4H-silicon carbide (P6_3mc), complex of beryllium substituting for silicon and fluorine at an interstitial site (Be_Si–F_i), 4H polytype, charge -1, on the Si site with 4 C at 1.89 to 1.90 Å, atom: Be with 1 F at 1.54 Å and 3 C at 1.80 to 1.87 Å, part of the defect
functional: HSE06 ΔSCF on r2SCAN geometries
remark: such values missed their lab check, which had only other elements
ΔEB(Be 1s) relative to Be_Si (q = -2): 1.06 eV